DFT results

| compound | space group | case | theory | remark | result |
|---|---|---|---|---|---|
| protolytic elimination of HF from RuF5 + HCl to form RuClF4 in the gas phase | - | - | transition-state theory with Eckart tunneling on r²SCAN-D4//ωB97X-D3(BJ) | the same calculation in ωB97M-V missed its lab check on rates; in ωB97M-V at 300 °C it's limited by collisions, so only an upper bound; overstated, as the saddle lies below the reactants | log10 of the rate constant in cm³ molecule⁻¹ s⁻¹ (100 °C, high-pressure limit) -9.4; log10 of the rate constant in cm³ molecule⁻¹ s⁻¹ (200 °C, high-pressure limit) -9.3; log10 of the rate constant in cm³ molecule⁻¹ s⁻¹ (300 °C, high-pressure limit) -9.3; log10 of the rate constant in cm³ molecule⁻¹ s⁻¹ (400 °C, high-pressure limit) -9.3 |
| rutile GeO2 | P4_2/mnm | germanium vacancies, net charge -4 e | PBEsol (partly with r²SCAN force constants) + T-matrix | not checked against measurements; the defect's scattering is probably a little low; a charged defect's resonance can depend on the cell's size; the change in the bonds probably reaches beyond the atoms calculated; a lower structure may have been missed; this charge state may not be the stable one | lowest resonant phonon-scattering frequency (sharp or broad, from the scattering phase shifts) 4.1 THz |